Simulation summary

Compound & Space group & Case & Theory & Remark & Result \\
\hline
MgBeZn2S4 & R3m & neutral Zn vacancy (site 1 of 2), 32-atom cell, from the pure elements & optB88-vdW & doubtful: it includes the strain energy of another functional's geometry & ΔE$_{f}$ 3.9 eV \\
GaAl4P4As & Cm & S substituting for P (site 2 of 4), 1 in 12 & DFT (PBE) & - & substitutional energy 0.4 eV \\
Ru2Co3Si5 & P4/mmm & - & r2SCAN meta-GGA & doubtful: it includes the strain energy of another functional's geometry & E$_{f}$ -0.4 eV per atom \\
ScZnInO$_{4}$ & R3m, #160 & neutral interstitial O, under +3% of biaxial strain in the (0001) plane, 28-atom cell, from the pure elements & DFT (PBEsol) & - & ΔE$_{f}$ 0.7 eV \\